Compound & System & Theory & Remark & Result & experiment \\
\hline
interface between TiAl and InGaP$_2$(110) & - & r²SCAN & - & specific interfacial energy -0.40 J/m² & - \\
Pnma Ir3Si4(100) on Fm-3m MgO(100) & - & r2SCAN+rVV10 & this method failed a lab check: work of separation & work of separation (WoS) 1.12 J/m² & - \\
hexagonal TaGe$_2$(10-10)/tetragonal CuAlTe$_2$(110) interface & - & r2SCAN+rVV10 & this method failed a lab check: work of separation & work of separation (WoS) 1.34 J/m² & - \\
GaN/Al$_{0.875}$In$_{0.125}$N heterostructure, (0001) orientation, at the in-plane lattice constant of AlN & - & HSE06+SOC & - & ΔE$_c$ (second layer relative to the first layer) 0.595 eV; calculated E$_g$(first layer) 3.325 eV; calculated E$_g$(second layer) 4.462 eV & - \\
Pm-3m Ni3Ge(111) on P63/mcm Nb5N6(0001) & - & r2SCAN+rVV10 & - & work of separation (WoS) 2.73 J/m²; shortest nearest-neighbor distance across the interface 2.64 Å; contact potential difference Φ(film) − Φ(substrate) 1.35 eV & - \\
cubic MgAl$_2$O$_4$(111)/hexagonal WS$_2$(0001) interface & - & r2SCAN+rVV10 & - & work of separation (WoS) 0.83 J/m²; shortest nearest-neighbor distance across the interface 2.33 Å; dipole-induced potential shift at the interface -0.67 eV & - \\
tetragonal Ta$_2$Se(001)/orthorhombic AgCd$_2$GaS$_4$(100) interface & - & r2SCAN+rVV10 & - & shortest nearest-neighbor distance across the interface 3.49 Å; dipole-induced potential shift at the interface -0.54 eV & - \\
crystalline Hf$_3$TaC$_4$/amorphous HfO$_2$ interface, interfacial oxygen 2 nm⁻² & - & r²SCAN & a learned potential made the glass & electrode work function (WF) after interface cleavage 5.431 eV; unrelaxed work of separation 3.752 J/m² & - \\
interface between Ti and InP(001) & - & r2SCAN with HSE06 band edges & this method failed a lab check: a barrier's change between two contacts on one III–V crystal; this method failed a lab check: a barrier's change between two nitrides or other such compounds on Si or Ge & φ$_{Bn}$ 0.17 eV; φ$_{Bp}$ 1.16 eV & Ti on InP: Schottky barrier for electrons 0.48 eV (n-type Schottky diode), Schottky barrier for holes 0.74 eV (p-type) \\
interface between ZrRu and CdTe(001) & - & r2SCAN with HSE06 band edges & this method failed its lab check & φ$_{Bn}$ 1.05 eV; φ$_{Bp}$ 0.20 eV & - \\
Re(10-10)/single-layer ZrNCl & - & r2SCAN+rVV10 & - & unrelaxed work of separation W$_{sep}$ 0.543 J/m²; interlayer distance 2.74 Å; WF of the contact 4.795 eV; vacuum-level shift ΔE$_{vac}$ upon sheet adsorption -0.110 eV & - \\
orthorhombic GdScO$_3$(001)/cubic Ba$_2$MgWO$_6$(110) interface & - & r2SCAN+rVV10 with HSE06 band edges & 4f levels left out & ΔE$_v$ (film relative to the substrate) 0.22 eV; ΔE$_c$ (film relative to the substrate) 2.21 eV & - \\
Re(0001) bonded to rock salt-type TiC(001) & - & r2SCAN+rVV10 & - & interfacial cleavage energy 3.80 J/m²; effective work of adhesion min(W$_{sep}$, 2γ_metal) 3.80 J/m²; wetting angle θ 79 °; interfacial distance 1.64 Å & - \\
Cu(111) bonded to rock salt-type KCl(001) & - & r2SCAN+rVV10 with HSE06 band edges & - & φ$_{Bn}$ 2.83 eV & - \\
Sr(001) bonded to rock salt-type ScN(001) & - & r2SCAN+rVV10 & - & interfacial distance 2.66 Å & - \\
F-43m AlSb(110) on I-42d AgAlTe2(110), fit 3 & - & r2SCAN+rVV10 with HSE06 band edges & this method missed its lab check & ΔE$_v$ (film relative to the substrate) 0.50 eV; ΔE$_c$ (film relative to the substrate) 0.09 eV & - \\
film of orthorhombic Pd$_7$Se$_4$(010) on TiO$_2$(101) (P4$_2$/mnm) & - & r2SCAN+rVV10 with HSE06 band edges & this method failed a lab check: a barrier's change between two metals on one substrate & φ$_{Bn}$ 0.85 eV; φ$_{Bp}$ 2.52 eV & - \\
Al0.25Ga0.75P/GaP0.8125Sb0.1875 on GaP0.875Sb0.125(001) & - & HSE06+SOC & - & ΔE$_c$ (second layer relative to the first layer) 0.173 eV; ΔE$_v$ (first layer relative to the second layer) -0.610 eV; calculated E$_g$(first layer) 2.074 eV; calculated E$_g$(second layer) 1.636 eV & - \\
Y2Au on α-Ga2O3(0001) & - & r²SCAN & - & specific interfacial energy -6.24 J/m² & - \\
cubic ZnTe(100)/orthorhombic Ba$_3$P$_4$(110) interface & - & r2SCAN+rVV10 with HSE06 band edges & - & ΔE$_v$ (film relative to the substrate) -0.10 eV; ΔE$_c$ (film relative to the substrate) 0.87 eV & - \\
GaSb$_{0.5}$As$_{0.5}$/Al$_{0.125}$In$_{0.875}$As heterostructure, (001) orientation, at the in-plane lattice constant of InP & - & HSE06+SOC & - & ΔE$_c$ (second layer relative to the first layer) -0.468 eV; ΔE$_v$ (first layer relative to the second layer) 0.326 eV; calculated E$_g$(first layer) 0.741 eV; calculated E$_g$(second layer) 0.600 eV & - \\
film of cubic Al(100) on orthorhombic In$_4$Te$_3$(010) & - & r2SCAN+rVV10 with HSE06 band edges & this method failed a lab check: a barrier's change between two metals on one substrate & φ$_{Bn}$ 0.33 eV; φ$_{Bp}$ 0.14 eV & - \\
interface between ScSi and SiGe(001) & - & r2SCAN with HSE06 band edges & - & φ$_{Bn}$ 0.53 eV; φ$_{Bp}$ 0.50 eV & - \\
InSe/ZrNCl van der Waals heterostructure & - & r2SCAN+rVV10 with HSE06 band edges & this method failed a lab check: barrier for holes & ΔE$_v$ (bottom layer relative to the top layer) -0.951 eV & - \\
P63/mmc Tc(0001) on R3m GeTe(11-20) & - & r2SCAN+rVV10 & - & shortest nearest-neighbor distance across the interface 2.43 Å; dipole-induced potential shift at the interface 0.26 eV & - \\
hexagonal MoP(10-10)/tetragonal Ba$_2$HfS$_4$(001) interface & - & r2SCAN+rVV10 & - & shortest nearest-neighbor distance across the interface 2.14 Å; dipole-induced potential shift at the interface 2.49 eV & - \\
hexagonal AlB$_2$(0001)/monoclinic HfTe$_3$(001) interface & - & r2SCAN+rVV10 & - & work of separation (WoS) 0.44 J/m²; shortest nearest-neighbor distance across the interface 3.36 Å; contact potential difference Φ(film) − Φ(substrate) 1.16 eV & - \\
Au(001) on Mg2SiO4(100) (olivine structure) & - & r2SCAN+rVV10 & - & interfacial distance 2.13 Å & - \\
interface between LaIr$_2$ and AlN(0001) & - & r2SCAN with HSE06 band edges & this method failed its lab check & φ$_{Bn}$ 3.16 eV; φ$_{Bp}$ 2.45 eV & - \\
tetragonal Ti$_5$Te$_4$(110)/hexagonal Lu(10-10) interface & - & r2SCAN+rVV10 & - & work of separation (WoS) 1.68 J/m²; shortest nearest-neighbor distance across the interface 2.88 Å; contact potential difference Φ(film) − Φ(substrate) 0.05 eV & - \\
Se in place of Ge or Si at the interface of Ge on Si(111) & 1.95×10¹⁴ per cm² & r²SCAN & - & energy on the substitutional site in the interior of Ge relative to the main interface site 0.18 eV & - \\
tetragonal CdSnAs$_2$(110)/tetragonal InGaSb$_2$(112) [zincblende (110)] interface, lattice match 2 & - & r2SCAN+rVV10 with dielectric-dependent hybrid r2SCAN band edges & not checked against measurements & ΔE$_v$ (film relative to the substrate) -0.57 eV; ΔE$_c$ (film relative to the substrate) -0.44 eV & - \\